| Formula | Symmetry | Case | Method | Remark | Result |
|---|---|---|---|---|---|
| LaMgPO | R-3m, no. 166 | - | DFT-r2SCAN | - | theoretical density 4.408 g/cm³; average distance from each atom to its closest neighbor 2.447 Å; unit-cell parameter a 4.156 Å; lattice parameter c 31.77 Å; average nearest-neighbor distance at the 4-coordinate Mg site 2.554 Å |
| chromium gallium arsenide CrGa2As2 | Ibam, no. 72 | same cell size and shape as CrGa2Sb2 | PBEsol+DMFT | - | largest persistent d-electron local moment in the paramagnet 2.556 μ_B; max. instantaneous d moment 3.047 μ_B |
| KInBr3 | R3 | on the lattice of KInCl3 | DFT-HSE06 | - | calculated electronic band gap 1.70 eV |
| D03 Cu3Al | - | (110) plane strained biaxially by +0.75% | DFT-PBEsol | - | atomic volume 12.2 A^3/atom |
| intermetallic MnFePd2Ni4 | P4/mmm, no. 123 | - | PET-OMat-S (machine-learned potential) | - | formation energy per atom -0.10 eV/atom |
| Co6BSiGe | P-6, no. 174 | ferromagnetic order | DFT-r2SCAN | - | magnetic moment 0.80 Bohr magnetons per atom |
| Zn4Sn2Te3Se3 | C2/m | - | PET-OMat-S (machine-learned potential) | - | polycrystalline shear modulus in the Voigt-Reuss-Hill approximation 13.96 GPa; VRH Young's modulus 36.39 GPa; ν_VRH 0.303; longitudinal wave speed c_L in a polycrystal 2.978 km/s; v_t (polycrystal) 1.583 km/s; Debye temperature from elastic constants 173.9 K |
| intermetallic CaLaZn | I4mm, no. 107 | -1.6% axial strain in the [100] direction | MACE-MPA-0 (machine-learned potential) | - | E_strained − E_unstrained 1.106 meV per atom; axial stress under uniaxial loading (tensile positive) -0.716 GPa |
| intermetallic Pt2Cu2Mn | R-3m, no. 166 | same cell size and shape as Pt2Cu2Al | DFT-r2SCAN | - | average DOS within approximately ±0.2 eV of the Fermi level 0.562 states/eV per atom; spin polarization around the Fermi energy -25.42 %; polycrystalline shear modulus in the Voigt-Reuss-Hill approximation 70.81 GPa; VRH Young's modulus 188.6 GPa; c11 310.0 GPa; c12 136.0 GPa |
| intermetallic VCo3 | P63/mmc, no. 194 | (0001) plane strained biaxially by -1.5% | DFT-r2SCAN | - | perpendicular strain ε_⊥ along the (0001) normal 0.745 % |
| silver copper chloride AgCu2Cl4 | P-42m, no. 111 | at 2 GPa | GFN1-xTB (tight binding) | - | atomic volume 23.6 A^3/atom |
| C6H4FNO | P21, no. 4 | - | rVV10 | - | calculated minimum direct band gap 0.531 eV |
| chromium copper telluride CrCu3Te4 | P-43m, no. 215 | - | DFT-HSE06 | doubtful: it includes the strain energy of another functional's geometry | formation energy per atom -0.13 eV/atom |
| scandium gallium aluminum nitride ScGaAl2N4 | Cm, no. 8 | - | DFT-HSE06 | - | energy measured from that of the Pm ordering with an unlike-pair fraction of 46% -3.430 meV per atom |
| ordered Zr0.5Ti2.5S4 | Cmmm, no. 65 | - | MACE-MPA-0 (machine-learned potential) | without LO-TO splitting | highest phonon wavenumber at q = 0 (without LO–TO splitting) 341 cm-1 |
| strontium gold aluminum germanide SrAuAl2Ge | I4mm, no. 107 | - | BEEF-vdW | - | calculated electronic band gap 0.00 eV |